Computed values

* scandium orthoaluminate (ScAlO$_3$) (space group R3c), (11$\bar{2}$0) surface plane, film thickness 10.2 Å: PBE ionization potential (IP) 6.68 eV
* Bi$_8$TeSe$_5$ (space group P2/m): PBE+D3(BJ) ρ 8.539 g cm⁻³, avg. NN distance r$_{NN}$ 2.973 angstrom, lattice parameter along the a axis 7.448 angstrom, length of lattice vector b 4.311 angstrom, c lattice constant 13.53 angstrom, conventional unit-cell parameter β 100.9 deg
* VCuO4 (space group Imma), Cr substituting for V, 25% Cr: r2SCAN+rVV10 DOS near E$_F$ (about ±0.4 eV) 0.251 states/eV per atom, spin polarisation near the Fermi level 30.64 %, total magnetization of the cell 1.018 Bohr magnetons, largest atomic spin magnetic moment 0.330 Bohr magnetons
* TlGaSe2 (space group I4/mcm), (100) surface, 3.9 Å film: HSE06@PBE electron affinity (EA) 4.39 eV
* Hf$_2$CSi (space group Pmn2$_1$), (100) surface plane, film thickness 8.0 Å: PBE DOS near E$_F$ (about ±0.2 eV) 0.531 states/eV per atom
* hafnium zirconium titanium nitride (HfZrTi$_2$N$_2$) (space group Cmmm): PBEsol (remark: without LO-TO splitting) highest optical phonon frequency at Γ 606 cm-1
* intermetallic WNi (space group P4/mmm), (110) surface plane, film thickness 9.3 Å: PET-OMat-S (machine-learned potential) specific surface energy 2.74 J m⁻²
* yttrium aluminum nitride (YAl$_3$N$_4$) (space group C2/m), (100) surface plane, film thickness 19.8 Å: PBE specific surface energy 1.90 J m⁻²
* intermetallic CaAu$_2$Cd, (110)-oriented film, approximately 7 Å thick: PBEsol (remark: doubtful) DOS near E$_F$ (about ±0.2 eV) 0.440 states/eV per atom
* gallium aluminum oxide (GaAlO$_3$) (space group R$\bar{3}$), (11$\bar{2}$0) surface plane, film thickness 4.9 Å: PBE+D3(BJ) ionization potential (IP) 6.86 eV
* lanthanum yttrium oxide (La$_5$YO$_9$) (space group Cm), neutral O vacancy (site 9 of 9), 30-atom supercell, referenced to the pure elements: r²SCAN (remark: doubtful: it includes the strain energy of another functional's geometry) defect formation energy 6.88 eV
* hcp Li (space group P63/mmc), neutral H interstitial, 48-atom cell, from the pure elements: PBE defect formation energy -0.53 eV
* Ga$_6$PAs$_5$ (space group P3m1), Si substituting for Ga (site 4 of 6), substituted fraction x = 1/18: PBEsol (remark: doubtful: the moment doesn't fit the electron count, so bands are partly filled on this k-mesh) total magnetization of the cell 0.557 Bohr magnetons, largest atomic spin magnetic moment 0.039 Bohr magnetons
* vacancy-ordered double perovskite rubidium hexabromostannate(IV): r²SCAN atomic volume 34.5 Å^3/atom
* Si$_3$Ge$_2$C$_3$ (space group Fmm2): PBEsol heat of formation 0.29 eV per atom
* AlTi$_2$C MAX phase, neutral Ti-on-Al antisite defect, 32-atom supercell, referenced to the pure elements: PET-OMat-S (machine-learned potential) defect formation energy 1.14 eV
* intermetallic ZrNi$_4$Zn (space group F$\bar{4}$3m), neutral Ni vacancy, 24-atom supercell, referenced to the pure elements: LDA (remark: doubtful: it includes the strain energy of another functional's geometry) defect formation energy 1.84 eV
* CuPt-ordered InGaP2 (space group R3m), Si substituting for P (next to 1 P), 1 in 14: PBEsol substitution energy E$_{sub}$ 1.13 eV
* Hf7ZrSi8 (space group C2): PET-OMat-S (machine-learned potential) atomic volume 17.2 Å^3/atom
* K8Sb5P (space group Cm): PET-MAD-S 1.6 (machine-learned potential) modulus of rigidity (Hill average) 10.04 GPa, Young's modulus (Voigt–Reuss–Hill average) 24.85 GPa, max. Γ phonon freq. (computed cell) 308.6 cm-1, energy of mixing ΔE$_{mix}$ (reference states: K$_4$Sb$_3$ and K$_4$P$_3$, both in space group Cmcm) 16.58 meV atom⁻¹, ν$_{VRH}$ 0.238, speed of sound (longitudinal, polycrystalline) 3.143 km/s
* CoAg, (11-20) film, about 8 Å thick, with Al for the outermost Ag: RPBE DOS near E$_F$ (about ±0.2 eV) 0.719 states/eV per atom, spin polarisation near the Fermi level -62.03 %, largest atomic spin magnetic moment 1.785 Bohr magnetons
* Si$_7$C (space group P$\bar{4}$3m), Ge substituting for Si (next to 1 C), substituted fraction x = 1/28: PBEsol DOS near E$_F$ (about ±0.4 eV) 0.102 states/eV per atom
* tantalum titanium silicide (TaTiSi$_2$), (010)-oriented film, thickness t ≈ 10 Å (ordered-cell indices): PBE D(E$_F$) 0.501 states/eV per atom
* barium metagermanate (BaGeO$_3$) (space group P2$_1$2$_1$2$_1$), (001) surface plane, film thickness 19.3 Å: PBE0@PBE (remark: doubtful: the k-mesh, or the interpolation on it, may be too coarse) electron affinity (EA) 0.97 eV